Calculated properties

cubic KAg3ZrSe4 (P-43m, no. 215), Cd dopant on an Ag site, x_Cd = 8.33% by DFT (r2SCAN) → mean distance between the dopant and its 4 nearest neighbours 2.764 Å, change in cell volume per atom 1.213 %